Computed values

Calculations on amorphous Si0.84Al0.16OxNy (N/(N+O) = 0.19) with r2SCAN with HSE06's shift (remark: a learned potential made the glass) yield a theoretical Tauc bandgap Eg of 5.95 eV and a n at 633 nm of 1.597. Calculations on amorphous Y2O3-SiO2-Al2O3 (39.9 mol% Y2O3 and 5.1 mol% Al2O3, balance SiO2) with r2SCAN with HSE06's shift (remark: a learned potential made the glass) yield a theoretical Tauc bandgap Eg of 6.09 eV and a n at 633 nm of 1.787. Calculations on amorphous Si0.95Al0.05OxNy (N/(N+O) = 0.37) with r2SCAN with HSE06's shift (remark: a learned potential made the glass) yield a theoretical Tauc bandgap Eg of 4.76 eV and a n at 633 nm of 1.682. Calculations on amorphous Zr0.67Hf0.17Ba0.16OxNy (N/(N+O) = 0.27) with r2SCAN with HSE06's shift (remark: a learned potential made the glass) yield a theoretical Tauc bandgap Eg of 3.43 eV and a n at 633 nm of 2.289. Calculations on amorphous Ta66Hf17Ti17 oxide with r2SCAN with HSE06's shift (remark: a learned potential made the glass) yield a theoretical Tauc bandgap Eg of 4.42 eV and a n at 633 nm of 2.143. With r2SCAN with HSE06's shift, we obtain for amorphous Si80Mg13B7 oxynitride with 79% N (remark: a learned potential made the glass) a theoretical Tauc bandgap Eg of 4.61 eV and a n at 633 nm of 1.924. Calculations on amorphous Ta2O5-TiO2 (44.9 mol% Ta2O5, balance TiO2) with r2SCAN with HSE06's shift (remark: a learned potential made the glass) yield a theoretical Tauc bandgap Eg of 4.23 eV and a n at 633 nm of 2.213. Calculations on amorphous Si38Ge31Se31 with r2SCAN with HSE06's shift (remark: a learned potential made the glass; this method failed a lab check: Tauc gap, between like materials) yield a theoretical Tauc bandgap Eg of 0.986 eV.